Fe4VTi3 in P4/mmm, No. 123, (110) surface, t_film = 10.2 Å
functional: DFT-PBEsol
density of states within about 0.2 eV of the Fermi energy: 0.744 states/eV per atom
highest spin magnetic moment among all atomic sites: 0.000 μ_B

SnPd6Ca2 in P-3m1, No. 164, (0001) surface, t_film = 11.9 Å
functional: r2SCAN+D3(BJ)+SOC
density of states within about 0.2 eV of the Fermi energy: 0.262 states/eV per atom

Ru3V in Pm-3m, No. 221, (111) surface, t_film = 6.5 Å
functional: DFT-r2SCAN
density of states within about 0.2 eV of the Fermi energy: 1.331 states/eV per atom

Fe7Ni3 in C2/m
functional: DFT-PBEsol
density of states within about 0.2 eV of the Fermi energy: 1.235 states/eV per atom
spin polarisation in the vicinity of the Fermi level: -3.95 %
G_Hill: 69.59 GPa
Young's modulus (Voigt–Reuss–Hill average): 177.3 GPa
highest spin magnetic moment among all atomic sites: 2.308 μ_B
νH: 0.274

WRu3Si2 in P4/mmm, (110) surface, 8.1 Å film
functional: r2SCAN+SOC
remark: doubtful
density of states within about 0.2 eV of the Fermi energy: 0.465 states/eV per atom

Hf3RhCu2, (110) film, about 9 Å thick ({110} on the underlying cubic axes), with Ag for the outermost Cu
functional: DFT-PBEsol
density of states within about 0.2 eV of the Fermi energy: 0.985 states/eV per atom

TiZr4N5 in I4/m, No. 87, (110) surface, t_film = 15.1 Å
functional: r2SCAN+SOC
density of states within about 0.2 eV of the Fermi energy: 0.403 states/eV per atom

IrTaCa in P4/nmm, No. 129, (101) surface, t_film = 3.7 Å
functional: vdW-DF-C09
density of states within about 0.2 eV of the Fermi energy: 1.375 states/eV per atom

PdNb2S4Se2 in C2/m
functional: r2SCAN+D3(BJ)
density of states within about 0.2 eV of the Fermi energy: 0.163 states/eV per atom

Cu4GaTe5 in R3m, (11-20) surface, 4.2 Å film
functional: DFT-PBEsol
remark: doubtful
density of states within about 0.2 eV of the Fermi energy: 0.606 states/eV per atom

SnVO4 in I41md, No. 109, (110) surface, t_film = 9.2 Å
functional: DFT (LDA)
density of states within about 0.2 eV of the Fermi energy: 0.422 states/eV per atom
spin polarisation in the vicinity of the Fermi level: 61.01 %
highest spin magnetic moment among all atomic sites: 1.208 μ_B

Ir3Mg2Sb, (10-10) slab, around 8 Å in thickness, indices relative to the ordered structure's axes
functional: DFT (LDA)
density of states within about 0.2 eV of the Fermi energy: 0.673 states/eV per atom

NbW2Mo8 in C2/m, (001) surface, 11.9 Å film
functional: WC
density of states within about 0.2 eV of the Fermi energy: 0.680 states/eV per atom

AlGa2Pt2 in P-3m1, No. 164, (0001) surface, t_film = 10.3 Å
functional: rev-vdW-DF2
density of states within about 0.2 eV of the Fermi energy: 0.226 states/eV per atom

Zn9Mg2Ca in C2/m, No. 12, (100) surface, t_film = 12.7 Å
functional: DFT-r2SCAN
density of states within about 0.2 eV of the Fermi energy: 0.298 states/eV per atom

PdRh2La2 in P4/mbm, No. 127, (101) surface, t_film = 5.1 Å
functional: DFT-r2SCAN
density of states within about 0.2 eV of the Fermi energy: 0.517 states/eV per atom

VRu2Zn in Fm-3m, (110) surface, 6.3 Å film
functional: DFT-r2SCAN
density of states within about 0.2 eV of the Fermi energy: 0.671 states/eV per atom

Zn2Ni3Zr in P-3m1, No. 164, (10-10) surface, t_film = 10.8 Å
functional: DFT-r2SCAN
density of states within about 0.2 eV of the Fermi energy: 0.612 states/eV per atom

Hf3Se in I-4, No. 82, (110) surface, t_film = 15.3 Å
functional: DFT-PBEsol
density of states within about 0.2 eV of the Fermi energy: 0.818 states/eV per atom

Nb2Co3Cu in Ama2, (010) surface, 12.3 Å film
functional: HSE12s
density of states within about 0.2 eV of the Fermi energy: 0.458 states/eV per atom
spin polarisation in the vicinity of the Fermi level: -7.37 %
highest spin magnetic moment among all atomic sites: 2.490 μ_B

Ru3TaGe2, (101) slab, film thickness ~11 Å, plane indexed on the ordered lattice, Pd replacing the outermost Ru atoms
functional: DFT-r2SCAN
density of states within about 0.2 eV of the Fermi energy: 0.491 states/eV per atom

MnCo in Pmma
functional: DFT-HSE06
density of states within about 0.2 eV of the Fermi energy: 0.446 states/eV per atom
mean carrier speed at the Fermi energy: 5.622 10⁵ m/s

Cu6Ag in Immm, No. 71, (010) surface, t_film = 8.7 Å
functional: DFT-PBEsol
density of states within about 0.2 eV of the Fermi energy: 0.289 states/eV per atom

Mn5WTi4 in P4/mmm, No. 123, (101) surface, t_film = 11.6 Å
functional: DFT-PBEsol
density of states within about 0.2 eV of the Fermi energy: 0.890 states/eV per atom
spin polarisation in the vicinity of the Fermi level: -13.74 %
highest spin magnetic moment among all atomic sites: 3.318 μ_B

AlCu4Pt3 in R3m, No. 160
functional: r2SCAN+D3(BJ)
density of states within about 0.2 eV of the Fermi energy: 0.461 states/eV per atom

CuNdSi in P63/mmc, No. 194
functional: DFT-r2SCAN
density of states within about 0.2 eV of the Fermi energy: 0.404 states/eV per atom
spin polarisation in the vicinity of the Fermi level: 67.65 %
highest spin magnetic moment among all atomic sites: 3.091 μ_B

BaGa in I4/mmm, (100) surface, 14.6 Å film
functional: r2SCAN+D4+SOC
density of states within about 0.2 eV of the Fermi energy: 0.954 states/eV per atom

TiVCrMn in P4mm, (110) surface, 10.2 Å film
functional: DFT-PBEsol
density of states within about 0.2 eV of the Fermi energy: 1.212 states/eV per atom

AgMoZr6 in C2/m, No. 12, (100) surface, t_film = 9.3 Å
functional: r2SCAN+SOC
density of states within about 0.2 eV of the Fermi energy: 0.965 states/eV per atom

Ca2LaRh in Cmcm, (110) surface, 11.2 Å film
functional: DFT-r2SCAN
density of states within about 0.2 eV of the Fermi energy: 0.760 states/eV per atom

Cr2As in P4/nmm, No. 129, (100) surface, t_film = 10.5 Å
functional: MS0
remark: doubtful
density of states within about 0.2 eV of the Fermi energy: 0.467 states/eV per atom
spin polarisation in the vicinity of the Fermi level: -14.95 %
highest spin magnetic moment among all atomic sites: 3.518 μ_B

Al4Ag2Ni in I4mm, No. 107
functional: DFT-HSE06
density of states within about 0.2 eV of the Fermi energy: 0.367 states/eV per atom